Calculations on V6O7F5 (#1) with r²SCAN+U yield a formation energy relative to the convex hull of 29 meV per atom and a calculated density of 4.40 g/cm^3.
With r2SCAN meta-GGA, we obtain for Sr2Ca6RhAu (#225) a mean Bader basin volume V_Bader of Sr of 40.3 Å3, a mean Bader basin volume V_Bader of Ca of 24.2 Å3, a mean Bader basin volume V_Bader of Rh of 82.0 Å3 and a mean Bader basin volume V_Bader of Au of 73.1 Å3.
Calculations on LaAu2As2 (I4/mmm) with r2SCAN meta-GGA yield a cell volume per atom of 21.5 Å3/atom.
Calculations on BiFe2OsO8 (Cmmm) with r²SCAN+U yield a bismuth 6s density of states at the Fermi energy per eV per bismuth atom of 0.010, a bismuth 6p density of states at the Fermi energy per eV per bismuth atom of 0.004, an iron 3d density of states at the Fermi energy per eV per iron atom of 0.13, an osmium 5d density of states at the Fermi energy per eV per osmium atom of 0.71 and an oxygen 2p density of states at the Fermi energy per eV per oxygen atom of 0.085.
Calculations on BaSnTeO6 (#163) with HSE06 hybrid DFT yield a computed Eg (direct) of 4.66 eV, a computed E_gap with SO coupling of 4.63 eV and a computed minimum direct band gap with spin-orbit coupling of 4.64 eV.
With r²SCAN+U shifted to the HSE06 gap, we obtain for Mo2(PO4)(P2O7) (#5) a computed absorption edge offset above Eg of 0.03 eV, a photon energy at which the direct absorption coefficient reaches 10 μm⁻¹ of 1.48 eV, a direct contribution to the absorption coefficient at 589 nm of 2.1 per μm and a maximum theoretical PV efficiency for a 0.5-micrometer-thick absorber (direct absorption only) of 27.1 %.
Calculations on Zr2Ni4AlSb (#164) with r2SCAN meta-GGA yield a bare Drude plasma energy of 3.45 eV, a minimum unscreened ħω_p over polarizations of 1.91 eV, an energy of the lowest plasmon mode of 15.44 eV, a solar-weighted absorptance of an optically thick sample of 50 %, a fraction of daylight transmitted by a 10-nm-thick film of 22 % and a hyperbolic window width of 0.00 eV.
With r2SCAN meta-GGA, we obtain for In5S7 (#12) an elastic modulus c44 of 9.1 GPa, an elastic modulus c55 of 22.1 GPa, an elastic modulus c66 of 34.3 GPa, an elastic modulus c15 of -26.3 GPa, an elastic modulus c25 of -10.8 GPa and an elastic modulus c35 of -15.1 GPa.
With r²SCAN+rVV10, we obtain for Ba2CdS3 (#62) an energy separation between the two highest valence bands of 0.00 eV.
With r2SCAN meta-GGA, we obtain for Ac2PH2I (#164) an energy separation between the two highest valence bands of 0.40 eV.
Calculations on La4GeSb2 (#122) with r²SCAN+rVV10 yield a bulk modulus (K) of 50.7 GPa.
Calculations on C30H26Co3O16 (#2) with r²SCAN+rVV10 yield a CB effective mass mn* within the layers of 16 m₀, an electron effective mass for density of states calculations of 8.2 m₀, an effective density of states in the conduction band at room temperature of 5.9e+20 cm^-3, a CB1–CB2 separation within the CBM spin channel of 0.11 eV, an absolute energy difference between the majority- and minority-spin conduction band edges of 0.01 eV and a DOS effective mass m*_DOS (holes) of 12 m₀.